| Compound | System | Method | Remark | Result |
|---|---|---|---|---|
| amorphous indium-gallium oxide (1:5 In:Ga) | O atom (bonded to 3 Ga; 2.73 Å from the defect) at an O vacancy (charge +2; the missing O was bonded to 4 Ga; nearest metals Ga at 2.1 Å, Ga at 2.3 Å, Ga at 2.4 Å, Ga at 2.7 Å and Ga at 3.1 Å) | HSE06 on r2SCAN geometries | such values missed their lab check; a learned potential made the glass; includes a lasting rearrangement of the glass | nuclear quadrupole coupling constant C_Q of ¹⁷O 7.03 MHz |
| amorphous gallium-zinc oxide (1:1 Ga:Zn) | O atom (neighbours Ga at 1.82 Å (which has 4 O), Ga at 1.84 Å (4 O), Zn at 2.08 Å (4 O); 2.6 Å from the defect) at an O vacancy with one H 2.5 Å away (charge -1; as H on metal; the missing O was bonded to 1 Ga and 2 Zn; the metals nearest to the vacant site are Ga at 1.6 Å, Zn at 1.7 Å, Zn at 2.2 Å, Ga at 2.9 Å and Ga at 3.3 Å) | LAK on r2SCAN geometries | such values missed their lab check; a learned potential made the glass; metals trap two of the electrons | nuclear quadrupole coupling constant C_Q of ¹⁷O 5.32 MHz; asymmetry parameter of the nuclear quadrupole interaction 0.15 |
| amorphous Ga2O3 | O atom (bonded to 3 Ga at 1.83 to 2.00 Å), defect-free, quenched sample 8 | r²SCAN | such values missed their lab check; a learned potential made the glass | nuclear quadrupole coupling constant C_Q of ¹⁷O 5.47 MHz; asymmetry parameter of the nuclear quadrupole interaction 0.54 |
| amorphous indium-gallium oxide (1:2 In:Ga) | O atom (bonded to 1 In and 2 Ga; 2.83 Å from the defect) at an O vacancy (charge +2; the missing O was bonded to 2 In and 2 Ga; nearest metals In at 2.0 Å, Ga at 2.3 Å, Ga at 2.4 Å, In at 2.5 Å and In at 3.5 Å) | LAK on r2SCAN geometries | such values missed their lab check; a learned potential made the glass | nuclear quadrupole coupling constant C_Q of ¹⁷O 4.86 MHz |
| amorphous indium gallium zinc oxide with an atomic ratio of In:Ga:Zn = 2:1:3 | O atom (bonded to 2 In, 1 Ga and 1 Zn; to 1 In, 1 Ga and 1 Zn without the defect; 3.36 Å from the defect) at an O vacancy (charge +2; the missing O was bonded to 2 Ga and 2 Zn; nearest metals Ga at 1.9 Å, Zn at 2.4 Å, Ga at 2.4 Å, Zn at 2.5 Å and Zn at 3.6 Å) | r²SCAN | such values missed their lab check; a learned potential made the glass; includes a lasting rearrangement of the glass; the sign means little, as η is near 1 | nuclear quadrupole coupling constant C_Q of ¹⁷O 2.92 MHz; asymmetry parameter of the nuclear quadrupole interaction 0.98 |
| amorphous gallium-zinc oxide (2:1 Ga:Zn) | O atom (neighbours Ga at 1.81 Å (which has 4 O), Ga at 1.85 Å (4 O), Ga at 2.17 Å (4 O); 2.59 Å from the defect) at an O vacancy with one H 2.6 Å away (charge -1; as H on metal; the missing O was bonded to 3 Ga; the metals nearest to the vacant site are Ga at 1.4 Å, Ga at 1.6 Å, Ga at 2.2 Å, Ga at 3.4 Å and Zn at 3.4 Å) | HSE06 on r2SCAN geometries | such values missed their lab check; a learned potential made the glass; metals trap two of the electrons | nuclear quadrupole coupling constant C_Q of ¹⁷O -5.79 MHz; asymmetry parameter of the nuclear quadrupole interaction 0.82 |
| amorphous indium-gallium oxide (2:1 In:Ga) | O atom (bonded to 1 In and 2 Ga; 2.45 Å from the defect) at an O vacancy holding two H (charge 0; as two H on metals; the missing O was bonded to 2 In and 2 Ga; nearest metals In at 1.9 Å, Ga at 2.1 Å, In at 2.1 Å, Ga at 2.9 Å and Ga at 3.4 Å) | r²SCAN | such values missed their lab check; a learned potential made the glass; includes a lasting rearrangement of the glass | nuclear quadrupole coupling constant C_Q of ¹⁷O 5.70 MHz; asymmetry parameter of the nuclear quadrupole interaction 0.26 |
| amorphous indium gallium zinc oxide with an atomic ratio of In:Ga:Zn = 1:3:2 | O atom (bonded to 1 Ga and 3 Zn; 3.06 Å from the defect) at an O vacancy holding one H (charge -1; as H on metal; the missing O was bonded to 2 Ga and 1 Zn; nearest metals Ga at 1.5 Å, Ga at 1.6 Å, Zn at 2.0 Å, Ga at 3.5 Å and Zn at 3.5 Å) | LAK on r2SCAN geometries | such values missed their lab check; a learned potential made the glass; metals trap two of the electrons, and in HSE06 such forms are almost never as stable as charge +1; the sign means little, as η is near 1 | nuclear quadrupole coupling constant C_Q of ¹⁷O 2.70 MHz |
| amorphous indium-zinc oxide (5:1 In:Zn) | O atom (bonded to 3 In and 1 Zn; 2.90 Å from the defect) at an O vacancy holding one H (charge +1; as H on metal; the missing O was bonded to 4 In; nearest metals In at 2.0 Å, In at 2.3 Å, In at 2.5 Å, In at 2.9 Å and Zn at 3.4 Å) | r²SCAN | such values missed their lab check; a learned potential made the glass | nuclear quadrupole coupling constant C_Q of ¹⁷O -2.03 MHz; asymmetry parameter of the nuclear quadrupole interaction 0.65 |
| amorphous gallium-zinc oxide (5:1 Ga:Zn) | O atom (bonded to 2 Ga and 1 Zn; 2.68 Å from the defect) at interstitial H (charge -1; as a hydroxyl; nearest metals Ga at 2.4 Å, Ga at 2.6 Å, Zn at 2.6 Å, Ga at 2.7 Å and Zn at 2.9 Å) | r²SCAN | such values missed their lab check; a learned potential made the glass; metals trap two of the electrons; includes a lasting rearrangement of the glass; the sign means little, as η is near 1 | nuclear quadrupole coupling constant C_Q of ¹⁷O 4.82 MHz; asymmetry parameter of the nuclear quadrupole interaction 0.90 |
| amorphous indium gallium zinc oxide with an atomic ratio of In:Ga:Zn = 1:4:1 | O atom (bonded to 3 Ga at 1.86 to 1.88 Å), defect-free, quenched sample 6 | r²SCAN | such values missed their lab check; a learned potential made the glass | nuclear quadrupole coupling constant C_Q of ¹⁷O 6.44 MHz; asymmetry parameter of the nuclear quadrupole interaction 0.06 |
| amorphous indium gallium zinc oxide with an atomic ratio of In:Ga:Zn = 3:1:1 | O atom (bonded to 2 In, 1 Ga and 1 Zn; 2.95 Å from the defect) at interstitial H (charge -1; as H on metal; nearest metals Zn at 1.6 Å, In at 2.0 Å, In at 2.7 Å, Ga at 3.1 Å and In at 3.4 Å) | HSE06 on r2SCAN geometries | such values missed their lab check; a learned potential made the glass; usually not the lowest form at this charge | nuclear quadrupole coupling constant C_Q of ¹⁷O 1.73 MHz |